Computed values

When the (001) Ge2LaPt surface in Cmcm, #63 (slab thickness = 11.0 Å) is calculated with r2SCAN, the electron work function is 3.85 eV.
When Cd9SSe3Te5 in P31m, #157 (pair in the close arrangement) is calculated with OFR2 (remark: doubtful: it includes the strain energy of another functional's geometry), the defect pairing energy (negative when pairing is favourable) is 0.149 eV.
When Ba3SnN in Pm-3m is calculated with r2SCAN, the cell length a is 5.534 Å.
When a 2D form of ordered Hf0.5Zr0.5S1.5Se0.5 in C2/m, #12 (N = 5 layers) is calculated with rVV10, the CBM effective mass is 0.40 m0.
When an Ag dopant on a Si site (AgSi) in hexagonal Si3Ti5 (substituted fraction x = 1/12) is calculated with r2SCAN+SOC, the density of states N(E) averaged over approximately EF ± 0.4 eV is 0.702 states/eV per atom.
When the (110) Al2GeS surface in I-42d, #122 (slab thickness = 3.9 Å) is calculated with EV93, the IP is 4.86 eV.
We ran PBEsol on the (11-20) surface of RbTlI2 in R3m (12.3 Å film) and found that its electron affinity (EA) is 2.33 eV.
We ran PBEsol on Co3Ge2NiSi2Ti2 in C2, #5 and found that its atomic volume is 13.0 Å³/atom.